Calculations on Cs5Hg19 (space group I4/m) (r2SCAN structure) with LAK + Boltzmann transport with a constant relaxation time (remark: the same calculation in r2SCAN missed its lab check on Hall coefficients for a constant mean free path) yield an ordinary Hall effect (OHE) coefficient in a weak a-axis magnetic field at 295 K (negative for electrons) of -24.9 ×10⁻¹⁰ m³/C, an ordinary part of the weak-field Hall coefficient at 295 K for H//c (R_H < 0 if electron-like) of -18.6 ×10⁻¹⁰ m³/C and an orientation-averaged normal Hall coefficient at 295 K (low field, negative for n-type conduction) of -22.8 ×10⁻¹⁰ m³/C.